Simulation summary

transition-state theory on HSE06-D3(BJ)//r2SCAN+rVV10 (no better than guessing on published processes) gives the initial uptake of MoO2Cl2 after the inhibitor butylphosphonic acid (100 Pa; a layer with a one-molecule gap in each cell wherever it stays) on amorphous MoO3 with 4.1 OH per nm² (a model of molybdenum's native oxide) versus amorphous HfO2 with 6.7 OH per nm² (precursor at 10 Pa) (remark: r2SCAN+rVV10 missed its lab check on sticking probabilities; first steps on ideal surfaces, not a film's selectivity; one patch of a glass that a learned potential made; the limits are for a further step that takes 1 s or no time; this approach missed its lab check on selectivity; uptake on HfO2 is rough; uptake on oxidised Mo is rough) a lower limit of log10 of the uptake rate on oxidised Mo over that on HfO2 (250 °C) of -4.4, a lower limit of log10 of the uptake rate on oxidised Mo over that on HfO2 (400 °C) of -4.5, a lower limit of log10 of the uptake rate on oxidised Mo over that on HfO2 (550 °C) of -4.4, a upper limit of log10 of the uptake rate on oxidised Mo over that on HfO2 (250 °C) of -2.5, a upper limit of log10 of the uptake rate on oxidised Mo over that on HfO2 (400 °C) of -2.0 and a upper limit of log10 of the uptake rate on oxidised Mo over that on HfO2 (550 °C) of -1.6.